| compound | symmetry | system | functional | remark | result | lab value |
|---|---|---|---|---|---|---|
| barium titanium lead oxide BaTiPb2O6 | P4mm | - | DFT (r2SCAN) | - | calculated band gap 0.57 eV | - |
| La2SiO5 | C2/c | +1.5% (001) biaxial strain | DFT (PBEsol) | - | lowest Γ-point phonon frequency excluding acoustic modes (imaginary reported as negative) 54.06 cm⁻¹; mean clamped-ion dielectric constant 3.573; n_∞ (orientational average) 1.890 | unstrained La2SiO5 (P21/c): refractive index = 1.875 (at 589 nm, greatest principal value) |
| ZnPb2Se2Te | I-4m2 | - | AM05 | without LO-TO splitting | highest phonon wavenumber at q = 0 (without LO–TO splitting) 194 cm⁻¹ | - |
| Mn2Fe3Co5 intermetallic | P4/mmm | - | DFT (PBEsol) | - | formation enthalpy 0.03 eV/atom | - |